Compound, Symmetry, Case, Method, Remark, Result
trirutile magnesium ditantalate, -, "substitutional gold on the magnesium site (Au_Mg), site fraction 1/4", AK13, -, M_tot per cell 0.999 μB; largest atomic spin magnetic moment 0.542 μB
Zn2CrAl3O8, R-3m, "Pb substituting for Cr, 1 in 4", DFT-HSE06, doubtful: two programs disagree under PBEsol, M_tot per cell 8 μB
zinc-blende BP, F-43m, "Cu substituting for B, 3.7% Cu", DFT-PBEsol, doubtful, M_tot per cell 0.220 μB; largest atomic spin magnetic moment 0.034 μB
Ba₂O₇PV, Cm, "neutral barium self-interstitial (Baᵢ), 33 atoms per supercell", DFT-PBEsol, -, M_tot per cell 2 μB; largest atomic spin magnetic moment 0.590 μB
C₂HgIKN₂, Cmcm, "neutral iodine antisite on the mercury site (I_Hg), 28 atoms per supercell", DFT (LDA), doubtful, M_tot per cell 0.005 μB; largest atomic spin magnetic moment 0.000 μB
SSeW, P-6m2, "substitutional bismuth on the selenium site (Bi_Se), 12.5% Bi-doped", mBEEF, "doubtful: the moment doesn't fit the electron count, so bands are partly filled on this k-mesh", M_tot per cell 0.751 μB; largest atomic spin magnetic moment 0.101 μB
zinc hafnium nitride (ZnHfN₂), I-42d, "substitutional carbon on the nitrogen site (C_N), site fraction 1/16", DFT-r2SCAN, -, M_tot per cell 1 μB; largest atomic spin magnetic moment 0.467 μB
Al₃As₃In₂P₂, Cm, "neutral aluminum antisite on the phosphorus site (Al_P) (next to 4 Al), 30 atoms per supercell", DFT-PBEsol, doubtful, M_tot per cell 0.235 μB; largest atomic spin magnetic moment 0.031 μB